{"formula": "PuSb", "sg": "Fm-3m", "case": "(001) surface, 12.3 Å film", "xc": "HSE12", "net moment [μB/atom]": 2.50}
{"formula": "Al5BN3As3", "sg": "P3m1", "case": "C substituting for N (site 1 of 3), 1 in 12", "xc": "DFT (LDA)", "remark": "doubtful: it includes the strain energy of another functional's geometry", "substitution energy [eV]": 1.68}
{"formula": "ScZrSi", "sg": "P4/nmm", "case": "neutral silicon vacancy (VSi), 24-atom cell, from the pure elements", "xc": "hybrid DFT (HSE06)", "remark": "doubtful: it includes the strain energy of another functional's geometry", "defect formation energy [eV]": 3.42}
{"formula": "Pb5SnSe4S2", "sg": "P2/m", "xc": "DFT (r2SCAN)", "remark": "doubtful", "mean electron mass [m_e]": 0.15}